First-principles data

hydroxylated bixbyite Y₂O₃(111) (3.1 bridging OH/nm²) after adsorption of 0.5 HCl/nm², in-plane supercell area: 1.94 nm2 | rev-vdW-DF2//r2SCAN+rVV10 | shift of the vacuum level from the unmodified surface, relative to the potential deep in the slab 0.28 eV